Computed values

Formula, Symmetry, System, Functional, Result
hexagonal close-packed technetium, -, -, AM05, N(E) within ~0.2 eV of EF 1.028 states/eV per atom; avg. Fermi velocity vF 5.282 10⁵ m/s
B2 TaMo, -, using the WMo cell parameters, DFT (PBEsol), average nearest-neighbor distance ⟨dNN⟩ 2.723 angstrom; Ta-site bond length averaged over the 8 nearest neighbours 2.723 angstrom
rhombohedral TiSiC2, R3m, -0.75% (0001) biaxial strain, DFT (PBEsol), volume per atom 11.5 Å^3/atom
tetragonal NbVMo, I4mm, -, RPBE, volume per atom 16.1 Å^3/atom